First-principles data

melilite-type Eu₂Be₂SiO₇ / r2SCAN / mean Bader charge on europium atoms 2.14 e / mean Bader charge on beryllium atoms 1.76 e / mean Bader charge on silicon atoms 3.32 e / mean Bader charge on oxygen atoms -1.59 e
skutterudite PrFe₄Sb₁₂ / r2SCAN / mean Bader charge on praseodymium atoms 1.51 e / mean Bader charge on iron atoms -0.04 e / mean Bader charge on antimony atoms -0.11 e
Cs₃Ge₂Cl₇ (I4/mmm) / r²SCAN+rVV10 / mean Bader charge on cesium atoms 0.87 e / mean Bader charge on germanium atoms 1.17 e / mean Bader charge on chlorine atoms -0.71 e
sodium cerium bismuth sulfide Na₂CeBiS₄ (P2/m) / r2SCAN / mean Bader charge on sodium atoms 0.87 e / mean Bader charge on cerium atoms 1.87 e / mean Bader charge on bismuth atoms 1.38 e / mean Bader charge on sulfur atoms -1.25 e
TlSr2CoO5 (Cmc21) / r²SCAN+U / mean Bader charge on thallium atoms 1.47 e / mean Bader charge on strontium atoms 1.60 e / mean Bader charge on cobalt atoms 1.59 e / mean Bader charge on oxygen atoms -1.25 e
Rb₄I₃Br (Cmmm) / r²SCAN+rVV10 / mean Bader charge on rubidium atoms 0.83 e / mean Bader charge on iodine atoms -0.82 e / mean Bader charge on bromine atoms -0.85 e
C19H15N3O3 (P-1) / r²SCAN+rVV10 / mean Bader charge on carbon atoms 0.14 e / mean Bader charge on hydrogen atoms 0.12 e / mean Bader charge on oxygen atoms -0.74 e / mean Bader charge on nitrogen atoms -0.78 e
C₁₉H₁₂O₂S₂ (C2/c) / r²SCAN+rVV10 / mean Bader charge on carbon atoms 0.04 e / mean Bader charge on hydrogen atoms 0.08 e / mean Bader charge on oxygen atoms -1.21 e / mean Bader charge on sulfur atoms 0.33 e
rubidium platinum plutonium sulfide Rb₂Pt₃PuS₆ (Fmmm) / r²SCAN+rVV10 / mean Bader charge on rubidium atoms 0.85 e / mean Bader charge on platinum atoms 0.17 e / mean Bader charge on plutonium atoms 1.87 e / mean Bader charge on sulfur atoms -0.68 e
NaBaP3O6N3H3 (C2/m) / r2SCAN / mean Bader charge on sodium atoms 0.90 e / mean Bader charge on barium atoms 1.71 e / mean Bader charge on phosphorus atoms 3.76 e / mean Bader charge on oxygen atoms -1.57 e / mean Bader charge on nitrogen atoms -1.96 e / mean Bader charge on hydrogen atoms 0.47 e
CaPd3 (I4/mmm) / r2SCAN / mean Bader charge on calcium atoms 1.33 e / mean Bader charge on palladium atoms -0.44 e
Rb4K3O2I3 (Immm) / r²SCAN+rVV10 / mean Bader charge on rubidium atoms 0.78 e / mean Bader charge on potassium atoms 0.79 e / mean Bader charge on oxygen atoms -1.52 e / mean Bader charge on iodine atoms -0.82 e
yttrium gold sulfide Y₃AuS₆ (P1̄) / r2SCAN / mean Bader charge on yttrium atoms 2.06 e / mean Bader charge on gold atoms 0.46 e / mean Bader charge on sulfur atoms -1.10 e
Zr-Ni-Ga compound Zr₄NiGa₃ (Pmm2) / r2SCAN / mean Bader charge on zirconium atoms 1.39 e / mean Bader charge on nickel atoms -1.54 e / mean Bader charge on gallium atoms -1.34 e
platinum gallium silicide PtGaSi (F4̄3m) / r2SCAN / mean Bader charge on platinum atoms -1.56 e / mean Bader charge on gallium atoms 0.80 e / mean Bader charge on silicon atoms 0.76 e
BaHgS2 (Pmc21) / r²SCAN+rVV10 / mean Bader charge on barium atoms 1.50 e / mean Bader charge on mercury atoms 0.48 e / mean Bader charge on sulfur atoms -0.99 e
La4Ag3Ga (P4/mmm) / r2SCAN / mean Bader charge on lanthanum atoms 1.28 e / mean Bader charge on silver atoms -1.27 e / mean Bader charge on gallium atoms -1.33 e
BiGaSe3 (Ama2) / r²SCAN+rVV10 / mean Bader charge on bismuth atoms 1.16 e / mean Bader charge on gallium atoms 1.05 e / mean Bader charge on selenium atoms -0.74 e
Sr2Rh3PdBi4 (P-4m2) / r²SCAN+rVV10 / mean Bader charge on strontium atoms 1.42 e / mean Bader charge on rhodium atoms -0.78 e / mean Bader charge on palladium atoms -0.58 e / mean Bader charge on bismuth atoms 0.02 e
Sc5Zr5As6 (Amm2) / r2SCAN / mean Bader charge on scandium atoms 1.40 e / mean Bader charge on zirconium atoms 0.94 e / mean Bader charge on arsenic atoms -1.95 e
Sr-Mg-In compound Sr₅Mg₂In (Pbam) / r2SCAN / mean Bader charge on strontium atoms 1.10 e / mean Bader charge on magnesium atoms -1.58 e / mean Bader charge on indium atoms -2.32 e
Er-Tl compound Er₅Tl₃ (P6₃/mcm) / r2SCAN / mean Bader charge on erbium atoms 1.26 e / mean Bader charge on thallium atoms -2.10 e
radium strontium selenide RaSr₄Se₅ (C2/m) / r²SCAN+rVV10 / mean Bader charge on radium atoms 1.44 e / mean Bader charge on strontium atoms 1.51 e / mean Bader charge on selenium atoms -1.50 e
C₂₆H₂₈Cl₂N₄O₂RuS₂ (C2) / r²SCAN+rVV10 / mean Bader charge on chlorine atoms -0.28 e
ErSCl (Pmmn) / r²SCAN+rVV10 / mean Bader charge on erbium atoms 2.04 e / mean Bader charge on sulfur atoms -1.31 e / mean Bader charge on chlorine atoms -0.73 e
NaYTeS (R3m) / r²SCAN+rVV10 / mean Bader charge on sodium atoms 0.86 e / mean Bader charge on yttrium atoms 1.94 e / mean Bader charge on tellurium atoms -1.33 e / mean Bader charge on sulfur atoms -1.48 e
KLi₂AsBr₆ (R3̄) / r²SCAN+rVV10 / mean Bader charge on potassium atoms 0.86 e / mean Bader charge on lithium atoms 0.91 e / mean Bader charge on arsenic atoms 1.08 e / mean Bader charge on bromine atoms -0.63 e
sodium lead neptunium sulfide Na₂PbNpS₄ (P2/m) / r2SCAN / mean Bader charge on sodium atoms 0.87 e / mean Bader charge on lead atoms 1.05 e / mean Bader charge on neptunium atoms 2.04 e / mean Bader charge on sulfur atoms -1.21 e
Na2MgPt2O6 (C2/m) / r2SCAN / mean Bader charge on sodium atoms 0.88 e / mean Bader charge on magnesium atoms 1.75 e / mean Bader charge on platinum atoms 1.53 e / mean Bader charge on oxygen atoms -1.09 e
Eu₂B₅O₉Cl (Pnn2) / r2SCAN / mean Bader charge on europium atoms 1.65 e / mean Bader charge on boron atoms 2.43 e / mean Bader charge on oxygen atoms -1.63 e / mean Bader charge on chlorine atoms -0.81 e
Au2RhIn (I-4m2) / r2SCAN / mean Bader charge on gold atoms -0.35 e / mean Bader charge on rhodium atoms -0.22 e / mean Bader charge on indium atoms 0.92 e
barium titanium ruthenium oxide Ba₄TiRu₃O₁₂ (R3̄m) / r2SCAN / mean Bader charge on barium atoms 1.62 e / mean Bader charge on titanium atoms 2.30 e / mean Bader charge on ruthenium atoms 1.72 e / mean Bader charge on oxygen atoms -1.16 e